Computed values

Ru6Ga5P (space group No. 71); r²SCAN; calculated band gap: 0.00 eV